Computed values

Calculations on the Zr interstitial (Zrᵢ) in Si (charge +2, spin 1, about C3v symmetry, nucleus: Si with 4 Si at 2.35 to 2.36 Å, 4.54 Å from the atom with the most spin, mean of 6 alike) with hybrid DFT (HSE06) (remark: the isotropic part lacks core polarization) yield a ²⁹Si isotropic hf coupling (Axx + Ayy + Azz)/3 of -7.26 MHz and an anisotropic ²⁹Si hyperfine constant b (A∥ = a + 2b) of -0.23 MHz.